Computed values

CuAu-ordered In0.5Ga0.5Sb in P-4m2 by HSE (remark: doubtful: it includes the strain energy of another functional's geometry) => energy of mixing from InSb and GaSb in the F-43m structure 17.32 meV/atom